Computed values

trigonal calcium magnesium phosphide CaMg5P4 (P-3m1); SG4; Debye temperature Θ_D from the average sound velocity 480.6 K
W2Ta3 (C2/m); HISS; Debye temperature Θ_D from the average sound velocity 275.6 K [experiment: Ta0.60W0.40 (alloy, A2 (bcc), Im-3m): Debye temperature = 291 K (calorimetric, low-temperature limit)]